First-principles data

H transfer to the surface (Si2H6* → SiH3SiH2* + H*) on the Si-terminated Mo3Si(110) slab with a preadsorbed F layer of 17.7 atoms nm⁻², lateral cell area: 1.35 nm² | optB88-vdW//rev-vdW-DF2 (remark: the same calculation in rev-vdW-DF2 missed its lab check on clean surfaces' barriers; the surface itself rearranges; it may split as it lands; the layer rearranges into a higher form than its reference, and a lower one may exist) | intrinsic activation energy of the surface step, from the adsorbed reactant 2.51 eV
HfZrO4 (space group P21), interstitial Ag, an ordered alloy | HSE06 (remark: the guest may have taken a host atom's site) | dNN(Ag–O) at q = -1 2.31 Å
Ru(0001) with one hcp-bound O atom per four top-layer Ru atoms (2×2 periodicity), C atom (bonded to H, 2 C and Ru; one of 5 alike) of intact adsorbed (benzene)(1,3-cyclohexadiene)ruthenium, adsorbed at a surface density of 0.99 × 10¹⁴ per cm² | r²SCAN on r²SCAN+rVV10 geometries (remark: partly dissociated, with a bond stretched by over 18%; at best metastable, as a reacted form is lower) | net Bader charge of the carbon atom in the ground state -0.04 e | Bader charge on C in the core-hole state, including the charge of the hole -1.23 e | Bader electrons gained by the adsorbate upon core-hole creation (overestimates the charge transfer) 0.73 | range of initial-state C 1s core-level shifts among like atoms (max − min) 0.49 eV
antipolar Pbca-ZrO2 with 3.12% of the host cations replaced by beryllium and 1.56% of the oxygen sites left vacant to compensate, +2% biaxial strain relative to the polar phase's (001) plane, lowest-energy orientation for this phase, one Zr31BeO63 SQS cell | r²SCAN+rVV10 | effective CN of Be 3.0 | mean bond length around Be 1.564 Å | effective CN of Zr 6.7 | mean bond length around Zr 2.157 Å | effective CN of O 3.2 | mean bond length around O 2.125 Å
the reaction Zr(CH3CH(CH2)CH3)Br3* → ZrBr3* + CH3CH(CH2)CH3* on Al-terminated D023-ZrAl3(110) | harmonic transition-state theory on optB88-vdW//rev-vdW-DF2 (remark: the same calculation in rev-vdW-DF2 missed its lab check on barriers) | base-10 logarithm of the forward reaction rate constant in s⁻¹ at 200 °C 8.5 | base-10 logarithm of the forward reaction rate constant in s⁻¹ at 300 °C 9.4 | base-10 logarithm of the forward reaction rate constant in s⁻¹ at 400 °C 10.0 | 300 °C reverse rate constant per site at unit coverages, log10(k/s⁻¹) 10.8
Fe (space group Im-3m), Cl trapped at a vacancy, ferromagnetic, vacancies in equilibrium, under 1 bar each of HCl and H2, if no compound forms | RPBE (remark: not checked against measurements) | log₁₀ ceq (dissolved Cl atoms per host atom, T = 100 °C) -51.1 | log₁₀ ceq (dissolved Cl atoms per host atom, T = 400 °C) -29.7 | log₁₀ ceq (dissolved Cl atoms per host atom, T = 800 °C) -19.6
one Pd adatom on bare α-quartz SiO2(0001) with a siloxane-closed (Si–O–Si) termination | r²SCAN+rVV10 (remark: this method missed its lab check on barriers) | lowest hopping diffusion barrier 0.036 eV
tetragonal Os2Al3 (space group No. 139), unsupported (101) film with a thickness of 3.09 nm, made, 51 atomic planes thick, aluminum outermost on each side, initially 0.59 Å from the aluminum plane beneath, conduction along [010] at 300 K, decomposed by atomic-sphere weights | r2SCAN (remark: magnetic here, unlike the bulk, perhaps spuriously; functionals differ widely on its moments) | ballistic conductance projected onto layer 19 from the top (Os), normalised to the total 4.7 % | ballistic conductance projected onto layer 20 from the top (Al), normalised to the total 0.4 % | ballistic conductance projected onto layer 21 from the top (Al), normalised to the total 0.2 % | ballistic conductance projected onto layer 22 from the top (Al), normalised to the total 0.4 % | ballistic conductance projected onto layer 23 from the top (Os), normalised to the total 4.9 % | ballistic conductance projected onto layer 24 from the top (Os), normalised to the total 4.8 %